diamond-cubic germanium (space group Fd-3m), Bi–C defect pair (Bi_Ge–C_Ge), experimental lattice constants, q = +1, C_3v point group by HSE06 => average C–Ge bond length (3 bonds of the defect C, 64-site supercell, single k-point) 2.077 Å